Calculated properties

Task: estimate the mBJ result for magnesium substituting for bismuth (site 1 of 2) in β-BiTaO4 (1/4 substitution).
Answer: total spin moment per cell 1 Bohr magnetons and largest local magnetic moment (spin contribution) 0.285 Bohr magnetons

Task: estimate the HSE06 hybrid DFT result for SnGeSi (space group Imma, no. 74) (remark: doubtful).
Answer: calculated bandgap energy 0.23 eV

Task: estimate the MACE-MPA-0 (machine-learned potential) result for NaSi3Ge3 (space group Cmc21, no. 36) (remark: doubtful: it relaxed to a cell whose proportions differ from the given one's by over 8%).
Answer: speed of sound (shear waves, polycrystal) 2.774 km s⁻¹ and elastic Debye temperature θ_D 335.3 K

Q: What does r2SCAN meta-GGA give for hafnium substituting for titanium (next to 2 Ir and 6 Ru) in Ti6Ru5Ir (space group Immm, no. 71) (1/12 substitution)?
A: The density of states within about 0.4 eV of the Fermi energy is 0.445 states/eV per atom.

Q: What does DFT (PBEsol) give for Sr3PdAl3Ge2 (space group P-62m, no. 189)?
A: The volume is 22.4 Å³ per atom.

Task: estimate the HSE06 hybrid DFT result for antimony substituting for mercury in CdHgZn2Te4 (space group P-4m2, no. 115) (1/4 substitution) (remark: doubtful: it includes the strain energy of another functional's geometry).
Answer: substitution energy 2.56 eV

Task: estimate the HSE06 hybrid DFT result for TaTe2Br2 (space group C2/m).
Answer: calculated bandgap energy 0.00 eV

Task: estimate the r²SCAN+D3(BJ) result for TaW3Se8 (space group Imm2).
Answer: density of states within about 0.4 eV of the Fermi energy 0.267 states/eV per atom

Q: What does PET-OMat-S (machine-learned potential) give for Ta substituting for Sr in SrLa4 (space group I4/mmm) (1 in 5)?
A: The substitution energy is 2.51 eV.

Task: estimate the r2SCAN meta-GGA result for BaCaLa2Rh (space group P4/mmm, no. 123).
Answer: density of states within about 0.4 eV of the Fermi energy 0.967 states/eV per atom

Q: What does r2SCAN meta-GGA give for a (11-20)-oriented AlGeO3 surface (space group P-31m, no. 162) (7.3 Å thick)?
A: The IP is 7.54 eV.

Q: What does HSE03 give for a 2D sheet of InSb2Te4 (space group R-3m, no. 166) (2-layer)?
A: The calculated bandgap energy is 0.00 eV.

Q: What does r2SCAN meta-GGA give for the (100) surface of KHBr2 (space group I4/mcm) (10.9 Å film)?
A: The surface energy σ is 0.14 J/m2.

Q: What does AM05 give for the (101) surface of Nb2Pd (space group I4/mcm) (4.0 Å film)?
A: The E_vac − E_F is 3.72 eV.

Task: estimate the r2SCAN meta-GGA result for a (11-20)-oriented Ir2RhCo3 surface (space group P3m1, no. 156) (3.9 Å thick).
Answer: total magnetic moment per atom 1.13 μB per atom

Q: What does DFT (PBEsol) give for a (010)-oriented Y2Al surface (space group Pnma, no. 62) (7.6 Å thick)?
A: The E_vac − E_F is 3.60 eV.

Q: What does r²SCAN+SOC give for magnesium substituting for tungsten in WRh3 (space group P63/mmc, no. 194) (1/6 substitution)?
A: The density of states within about 0.4 eV of the Fermi energy is 0.682 states/eV per atom.

Task: estimate the r2SCAN meta-GGA result for a neutral In-on-Pt antisite (next to 4 In and 8 Pt) in WPt6In (space group P4/mmm) (32-atom cell).
Answer: density of states within about 0.4 eV of the Fermi energy 0.639 states/eV per atom

Task: estimate the r2SCAN meta-GGA result for Mn4FeAl5 (space group P4/mmm, no. 123).
Answer: density of states within about 0.4 eV of the Fermi energy 0.633 states/eV per atom, degree of spin polarisation around E_F -45.27 % and largest local magnetic moment (spin contribution) 2.662 Bohr magnetons

Q: What does HSE06 hybrid DFT give for a neutral Pd vacancy in Hf2MoPd (space group Fm-3m) (32-atom cell)?
A: The density of states within about 0.4 eV of the Fermi energy is 0.428 states/eV per atom.

Q: What does r2SCAN meta-GGA give for zinc substituting for indium (site 1 of 4) in RhIn5 (space group Pmma, no. 51) (1/20 substitution)?
A: The density of states within about 0.4 eV of the Fermi energy is 0.349 states/eV per atom.

Task: estimate the PET-OMat-S (machine-learned potential) result for HfZr3Zn2In5 (space group Pm, no. 6).
Answer: enthalpy of formation -0.26 eV/atom

Task: estimate the DFT (PBEsol) result for the (11-20) surface of SrRuFeO6 (space group P312) (10.1 Å film) (remark: doubtful: the cell isn't fully relaxed).
Answer: surface energy σ 0.78 J/m2

Task: estimate the r²SCAN+rVV10 result for neutral nickel at an interstitial site in Ba3CaRu2O9 (space group P63/mmc, no. 194) (30-atom supercell) (remark: not the ground state).
Answer: total spin moment per cell 6 Bohr magnetons and largest local magnetic moment (spin contribution) 1.250 Bohr magnetons

Task: estimate the HSE06 hybrid DFT result for a (100)-oriented LaGa3Al surface (space group I4mm, no. 107) (9.0 Å thick).
Answer: E_vac − E_F 3.80 eV

Q: What does MS-PBEl give for cadmium substituting for indium in InAsS (space group P21/m, no. 11) (1/8 substitution) (remark: doubtful: it includes the strain energy of another functional's geometry)?
A: The substitution energy is 0.16 eV.

Task: estimate the r2SCAN meta-GGA result for a neutral indium vacancy defect (site 4 of 8) in In8N5As3 (space group P3m1, no. 156) (48-atom supercell).
Answer: density of states within about 0.4 eV of the Fermi energy 0.127 states/eV per atom

Q: What does r2SCAN meta-GGA give for a (110)-oriented MgIr2In surface (space group Fm-3m, no. 225) (6.7 Å thick)?
A: The surface energy σ is 1.82 J/m2.

Task: estimate the r2SCAN meta-GGA result for a neutral phosphorus vacancy defect (next to 2 Al and 2 Ga) in Ga3AlP2Sb2 (space group Amm2, no. 38) (32-atom supercell).
Answer: average nearest-neighbor outward relaxation at the defect site -0.299 Å and max. displacement of host atoms 0.572 Å

Task: estimate the vdW-DF result for the (010) surface of IrNi5 (space group Cm) (7.6 Å film) (remark: doubtful: it includes the strain energy of another functional's geometry).
Answer: surface energy σ 2.35 J/m2

Task: estimate the DFT-LDA result for a neutral Se vacancy (3-fold site) in Pd5Se8 (space group I-4m2) (26-atom cell, Pd-rich) (remark: doubtful: it includes the strain energy of another functional's geometry).
Answer: defect formation enthalpy ΔH_f 0.92 eV

Task: estimate the HSE06 hybrid DFT result for Y5TiN6 (space group C2/m) (remark: doubtful: it includes the strain energy of another functional's geometry).
Answer: enthalpy of formation -1.75 eV/atom